Computed values

Crystal	System	Theory	Remark	Result
a-SiO2 (4.1 OH/nm²)	reaction O-H* + MoCp2H2 → O-MoH(C5H5)2* + H2 (MoCp2H2 = bis(cyclopentadienyl)dihydridomolybdenum), 1.45 nm² surface unit cell, gas-phase pressure of 10 Pa	transition-state theory on ωB97M-V//r2SCAN+rVV10	r2SCAN+rVV10 missed its lab check on sticking probabilities; a higher saddle may lie on the way; one patch of a glass that a learned potential made; the reference surface relaxed to a lower form; the slab has a lower form; the surface rearranged as it relaxed	log10 of the reverse rate constant in s⁻¹ (250 °C) -0.8; log10 of the reaction probability per collision (250 °C) -6.8
dissociation of adsorbed CN into adsorbed C and N atoms on Ru(0001) with 3.9 preadsorbed CN per nm²	lateral cell area: 1.02 nm²	r2SCAN+rVV10//rev-vdW-DF2	not checked against measurements	reaction energy (each species adsorbed separately) -0.65 eV
In-Ga-Zn oxide (amorphous, 4:1:1 metal atomic ratio)	O atom (bonded to 3 In and 1 Ga; 3.75 Å from the defect) at an O vacancy holding one H (charge +1; as H on metal; the missing O was bonded to 3 In and 1 Zn; nearest metals In at 2.0 Å, In at 2.2 Å, Zn at 2.3 Å, In at 2.4 Å and Zn at 3.2 Å)	r²SCAN	not checked against measurements; a learned potential made the glass; without the cell's charged background, about 0.2 eV higher per unit of positive charge; with the core hole its sign may differ	initial-state O 1s binding-energy shift (relative to its element's mean in the defect-free film) 0.57 eV; initial-state O 1s binding-energy shift (relative to the same atom without the defect) -0.03 eV
underdense amorphous InGaZnO4 of density 5.53 g/cm³	O atom (neighbours Ga at 1.96 Å (which has 4 O), In at 2.21 Å (5 O), In at 2.21 Å (5 O), In at 2.23 Å (6 O)), defect-free quenched configuration #8	r²SCAN	not checked against measurements; a learned potential made the glass	initial-state O 1s binding-energy shift (relative to its element's mean in the defect-free film) 0.62 eV